Calculations on a (010)-oriented UCoGe surface (Pnma) (8.7 Å thick film) with PBEsol yield a surface energy γ of 1.66 J/m^2.
Calculations on Ni-site Fe in Nb3Ni (Pm-3n) (site fraction 1/8) with r2SCAN+rVV10 yield an energy of substitution of 0.65 eV.
Calculations on a (110)-oriented Cs2KInCl6 surface (Fm-3m) (15.4 Å thick film) with optB86b-vdW yield a CBM depth below vacuum of 3.28 eV.
With r2SCAN, we obtain for a (110)-oriented Ca4Al2N surface (I41/amd) (5.1 Å thick film) an average nearest-neighbor distance ⟨dNN⟩ of 2.374 Å, a film thickness (nucleus to nucleus) of 4.541 Å and a shortest nearest-neighbor distance of 2.121 Å.
Calculations on Ni-site Pt (site 2 of 2) in kagome-staircase Ni3V2O8 (site fraction 1/6) with vdW-DF-cx (remark: doubtful: it includes the strain energy of another functional's geometry) yield an energy of substitution of 2.71 eV.
With LDA, we obtain for a neutral Y monovacancy in a sheet of YHSe2 (simulation box of 32 atoms) (remark: doubtful) a CBM depth below vacuum of 5.14 eV.
Calculations on a (110)-oriented TiVO4 surface (Pmma) (5.3 Å thick film) with HSE06 (remark: doubtful: it includes the strain energy of another functional's geometry) yield a surface energy γ of 0.98 J/m^2.
With rev-vdW-DF2, we obtain for WO3 (P21/m) an electron effective mass of 0.30 m_e. In experiments on WO3 (P21/c), the electron mass is 0.9 m_e (298 K, approximate value).
With LDA, we obtain for N-site O in LiUN2 (I41/amd) (site fraction 1/16) a N(E) within ~0.4 eV of EF of 1.048 states/eV per atom, a spin polarisation near the Fermi level of 62.03 %, a total spin magnetic moment of the cell of 8.975 Bohr magnetons and a largest atomic spin magnetic moment of 0.944 Bohr magnetons.
Calculations on SnGeC3Si7 (Cm) with PBEsol yield an average bond length from Ge to its 4 closest atoms of 2.410 Å and an average bond length from C to its 4 closest atoms of 1.953 Å.
With HSE06, we obtain for ordered In0.4Ga0.4Al0.2Sb (I-4m2) a calculated widest DOS gap near the Fermi level EF of 0.684 eV and a calculated energy gap between occupied and unoccupied states of 0.684 eV.
With vdW-DF-cx, we obtain for a thin film exposing the (001) face of PtCu2 (slab thickness of about 11 Å) a N(E) within ~0.2 eV of EF of 0.472 states/eV per atom.